bare Pt(111), surface Pt atom (bonded to 9 Pt, and to Cl of the adsorbate; level with the adsorbate-free surface's top heavy atom; one of 4 alike) beside the adsorbed product of the step WCl5 → WCl4* + Cl*, coverage 0.94 per nm²
functional: RPBE ΔSCF on r2SCAN+rVV10 geometries
remark: its lab check passed, but had no case like this; the program warned about the relaxation's electronic state; the product may have lower forms
binding energy of the Pt 4f7/2 photoemission line (zero at the Fermi level, calibrated using one measured line): 70.92 eV
binding energy offset of the platinum 4f7/2 photoemission peak from the substrate's own peak: -0.14 eV